InAlPSb [Pmm2, no. 25], under uniaxial strain of +2.4% in the [001] direction, other dimensions fixed; PET-OMat-S (machine-learned potential); lowest zone-center optical phonon frequency (negative if imaginary): 67.26 1/cm
WC-type MoN [P-6m2]; GGA-PBEsol; lowest zone-center optical phonon frequency (negative if imaginary): 502.6 1/cm
HfVS4 [Pc, no. 7]; PET-OMat-S (machine-learned potential); lowest zone-center optical phonon frequency (negative if imaginary): 81.25 1/cm
WMoO6 [P4mm], +1.6% uniaxial strain along [100]; MACE-MPA-0 (machine-learned potential); lowest zone-center optical phonon frequency (negative if imaginary): -139.2 1/cm
BAlN2 [P3m1]; GGA-PBEsol; lowest zone-center optical phonon frequency (negative if imaginary): 301.6 1/cm; mean high-frequency relative permittivity: 4.941; orientationally averaged refractive index in the long-wavelength limit: 2.223; refractive index difference ne − no: 0.007
Co2NBr [P-4m2]; GGA-PBEsol; lowest zone-center optical phonon frequency (negative if imaginary): 85.75 1/cm
KAlTe2 [I4/mcm, no. 140], +2% equibiaxial strain in (001); GGA-PBEsol; lowest zone-center optical phonon frequency (negative if imaginary): 56.00 1/cm; mean high-frequency relative permittivity: 6.417; orientationally averaged refractive index in the long-wavelength limit: 2.533
ordered RuGe0.5Si0.5 [P4/mmm, no. 123]; GGA-PBE; lowest zone-center optical phonon frequency (negative if imaginary): 126.8 1/cm
yttrium niobate (YNbO4) [Cmmm, no. 65]; GGA-PBEsol; lowest zone-center optical phonon frequency (negative if imaginary): -179.6 1/cm
CoZnO2 [P3m1, no. 156]; rigid-ion Morse (force field); lowest zone-center optical phonon frequency (negative if imaginary): 55.12 1/cm
fluorite calcium fluoride; revPBE; lowest zone-center optical phonon frequency (negative if imaginary): 205.4 1/cm; mean high-frequency relative permittivity: 2.221; orientationally averaged refractive index in the long-wavelength limit: 1.490; refractive index difference ne − no: 0.000; vs experiment: electronic permittivity 2.04, refractive index 1.43 (typical value); CaF2 (Fm-3m): size of the birefringence 0.0025 (evaporated film, from columnar microstructure, optic axis normal to film)
CuAl3 [C2/m], +2.4% uniaxial strain along [100]; GGA-PBEsol; lowest zone-center optical phonon frequency (negative if imaginary): 88.91 1/cm
ordered AlP0.5As0.5 [R3m, no. 160]; GGA-PBE; lowest zone-center optical phonon frequency (negative if imaginary): 90.28 1/cm; mean high-frequency relative permittivity: 8.793; orientationally averaged refractive index in the long-wavelength limit: 2.965; refractive index difference ne − no: -0.002
Cd4SSe2Te [P3m1]; PET-OMat-S (machine-learned potential); lowest zone-center optical phonon frequency (negative if imaginary): 28.84 1/cm
ordered Ge0.125Si0.875 [Amm2, no. 38]; GGA-PBEsol; lowest zone-center optical phonon frequency (negative if imaginary): 86.72 1/cm
TaInS2 [P-6m2, no. 187]; MACE-MPA-0 (machine-learned potential); lowest zone-center optical phonon frequency (negative if imaginary): 21.85 1/cm
B2NP [R3m, no. 160], -0.8% equibiaxial strain in (11-20); PET-MAD-S 1.6 (machine-learned potential); lowest zone-center optical phonon frequency (negative if imaginary): 305.5 1/cm
rutile-type ruthenium oxide, pressure: 9 GPa; PET-OMat-S (machine-learned potential); lowest zone-center optical phonon frequency (negative if imaginary): 196.7 1/cm
SrSi6N8 [Imm2]; GGA-PBEsol; lowest zone-center optical phonon frequency (negative if imaginary): 76.70 1/cm; mean high-frequency relative permittivity: 4.673; orientationally averaged refractive index in the long-wavelength limit: 2.162
KBiRu2O6 [P4/mmm, no. 123]; MACE-MPA-0 (machine-learned potential); lowest zone-center optical phonon frequency (negative if imaginary): -113.3 1/cm
cubic perovskite BZO, +1.2% equibiaxial strain in (110); PET-MAD-S 1.6+D3(BJ) (machine-learned potential); lowest zone-center optical phonon frequency (negative if imaginary): 96.31 1/cm
YHF [F-43m, no. 216], pressure: 4 GPa; r2SCAN meta-GGA; lowest zone-center optical phonon frequency (negative if imaginary): 324.5 1/cm
LaIrSi3 [I4mm], -2.25% biaxial strain in the (110) plane; r2SCAN meta-GGA; lowest zone-center optical phonon frequency (negative if imaginary): 112.3 1/cm
CeCuSnH [P-3m1]; SevenNet-l3i5+D3(BJ) (machine-learned potential); lowest zone-center optical phonon frequency (negative if imaginary): 78.64 1/cm
La2PtPdBi2 [R3m, no. 160]; SevenNet-0 (machine-learned potential); lowest zone-center optical phonon frequency (negative if imaginary): 46.51 1/cm
CdPSe3, sheet, +4% biaxial strain in its plane; PET-MAD-S 1.6+D3(BJ) (machine-learned potential); lowest zone-center optical phonon frequency (negative if imaginary): 26.31 1/cm
L10 NiCu [P4/mmm], +3% biaxial strain in the (100) plane; PET-OMAD-S (machine-learned potential); lowest zone-center optical phonon frequency (negative if imaginary): 171.3 1/cm
NaLaSbI [P4/mmm]; GGA-PBE; lowest zone-center optical phonon frequency (negative if imaginary): 25.41 1/cm
ordered GaSe0.5S0.5 [P6_3mc, no. 186], +1.5% equibiaxial strain in (0001), other strain components zero; PBE+D3(BJ); lowest zone-center optical phonon frequency (negative if imaginary): 21.83 1/cm
ThRu2Ge2 [I4/mmm, no. 139]; GGA-PBEsol; lowest zone-center optical phonon frequency (negative if imaginary): 89.35 1/cm
Ge2SiC [P-6m2], at 0.5 GPa; GFN1-xTB (tight binding); lowest zone-center optical phonon frequency (negative if imaginary): -198.4 1/cm
Pt3Sn7 [Im-3m]; PET-OMAD-S (machine-learned potential); lowest zone-center optical phonon frequency (negative if imaginary): 17.67 1/cm